Simulation summary

According to PET-OMAD-S (machine-learned potential), the (010) surface of B33 ZrNi (Cmcm) (4.9 Å film) has a γ<sub>surf</sub> of 1.39 J m⁻².